Formula, Space group, Method, net magnetization [μ_B/atom], lab value
calcium phosphide (Ca3P4), No. 43, r2SCAN+rVV10, 0.00, -
magnesium aluminum selenide (Mg3Al2Se6), No. 146, DFT (r2SCAN), 0.00, -
magnesium zinc iron oxide (MgZnFe4O8), No. 160, r2SCAN+U, 0.71, "Mg0.5Zn0.5Fe2O4 (alloy, Fd-3m): saturation moment per atom = 0.7 μB"
CaLaCoNbO6, No. 4, DFT (r2SCAN), 0.00, -
cubic CsPbBr3, Pm-3m, DFT (r2SCAN), 0.00, -
SbPS4, P-1, r2SCAN+rVV10, 0.00, -
tantalum vanadium carbide (TaVC), No. 156, DFT (r2SCAN), 0.00, -
Zr2SnC MAX phase, No. 194, DFT (r2SCAN), 0.00, -